Simulation summary

sodium silver platinum hydride (NaAgPtH$_{4}$) (I-4m2)
functional: DFT (LDA)
ΔH$_{f}$: -0.2 eV/atom

LiIrGa$_{2}$ intermetallic (I4/mmm), point defect $\mathrm{Pd_{Ir}}$, +1.5% equibiaxial strain parallel to (001), Pd doping level 12.5%
functional: rSCAN
electronic DOS in a window of about ±0.4 eV centered on the Fermi energy: 0.356 states/eV per atom

SnPbSi6 (R3m), (11-20) surface, 8.2 Å film
functional: MACE-MPA-0 (machine-learned potential)
surface energy σ: 0.6 J/m2

cobalt nickel silicide (CoNi$_{2}$Si$_{6}$) (I4/mmm), (100) facet, 7.6 Å thick film
functional: DFT-PBEsol
remark: doubtful: it includes the strain energy of another functional's geometry
surface energy σ: 1.7 J/m2

cadmium chloride (CdCl$_{2}$) (R-3m), two-dimensional crystal, 1L
functional: PBEsol+D3
EA: 4.1 eV

NiAs-type CrSb(10-10) surface, 13.5 Å thick film
functional: DFT (LDA)
remark: doubtful
electronic DOS in a window of about ±0.2 eV centered on the Fermi energy: 0.738 states/eV per atom

aluminum gallium nitride (Al$_{3}$GaN$_{4}$) (P-43m)
functional: PET-OMat-S (machine-learned potential)
GaN–AlN mixing energy (F-43m endmembers as reference): 0.400 meV/atom

Mg4GeSiO8 (P3m1), Li substituting for Mg (site 2 of 2), 1 in 8
functional: DFT-PBE
substitutional energy: 4.0 eV

ZrO2 (Pca21), (100) surface, 7.9 Å film
functional: DFT-PBEsol
EA: 3.7 eV
observed: ZrO2 (phase not stated): electron affinity = 2.07 eV

PdSSe (P2$_{1}$/c), point defect $\mathrm{I_{Se}}$, 1 out of 8
functional: DFT-PBE
remark: doubtful: it includes the strain energy of another functional's geometry
substitutional energy: 0.8 eV

Y$_{2}$Pd$_{2}$Pb intermetallic (P4/mbm), (100) facet, 3.9 Å thick film
functional: DFT-PBEsol
surface energy σ: 1.3 J/m2

GeO$_{4}$Sn(010) surface (Cmmm), 9.8 Å thick film
functional: DFT (LDA)
ionization energy: 7.5 eV

S$_{7}$SeW$_{4}$ (R3m), two-dimensional crystal, 2-layer
functional: rev-vdW-DF2
remark: doubtful
EA: 4.0 eV

magnesium zinc oxide (Mg$_{2}$ZnO$_{3}$) (P-3m1), point defect $\mathrm{Cu_{Mg}}$ (site 3 of 3), 1 out of 16
functional: DFT-PBEsol
total spin moment m$_{s}$ of the cell: 1 μ_B
maximum local spin moment: 0.568 μ_B

B82-AlZr$_{2}$, neutral point defect $\mathrm{V_{Zr}}$ (11-fold site), calculated in a cell of 36 atoms
functional: DFT-PBEsol
electronic DOS in a window of about ±0.4 eV centered on the Fermi energy: 0.973 states/eV per atom

cobalt palladium germanide (CoPdGe) (P4/nmm), (100) facet, 8.9 Å thick film
functional: optB88-vdW
magnetization M: 0.2 μB per atom